Computed values

formula	space group	system	functional	result
HfB2	P6/mmm	Os migration by the interstitial mechanism	r²SCAN	Bader charge on Os at the saddle point -0.88 e; μ(Os) at the transition state 0 μ_B; saddle-point relaxation volume 28.5 Å3; shortest Os–B separation in the transition-state geometry 2.00 Å; shortest Os–Hf separation in the transition-state geometry 2.14 Å
trigonal divanadium nitride	P-31m	vacancy-assisted Os migration, substituting for V, as a complex with a vacant V site	r²SCAN	osmium Bader net charge in the minimum-energy state -0.29 e; m_Os, lowest-energy state 0 μ_B; relaxation volume in the lowest-energy state -1.5 Å3; shortest Os-N distance in the lowest-energy state 2.02 Å
TaN	P-62m	Os migration by the interstitial mechanism	r²SCAN	Bader charge on Os at the saddle point -0.41 e; μ(Os) at the transition state 0 μ_B; saddle-point relaxation volume 20.8 Å3; shortest Os–N separation in the transition-state geometry 1.95 Å; shortest Os–Ta separation in the transition-state geometry 2.21 Å
cubic ruthenium monosilicide	Pm-3m	vacancy-assisted Os migration, begun from Os on an Si site and an Si vacancy, lowest pair configuration with Os relocated to an Ru site	r²SCAN	osmium Bader net charge in the minimum-energy state -1.03 e; m_Os, lowest-energy state 0 μ_B; relaxation volume in the lowest-energy state -2.2 Å3; shortest Os-Si distance in the lowest-energy state 2.48 Å; shortest Os-Ru distance in the lowest-energy state 2.53 Å